Calculated properties

Formula, Symmetry, Case, Method, Calculated band gap [eV]
L10 CuNi (110), P4/mmm, 12.2 Å film, DFT (r2SCAN), 0.0
TiSnTe4, Imma, -, DFT (PBE), 0.0